Calculated properties

DFT-r2SCAN gives tetragonal Ru2V2Y [No. 139] a real part of the relative permittivity at 633 nm of 8.0 and an imaginary part of the relative permittivity at 633 nm of 19.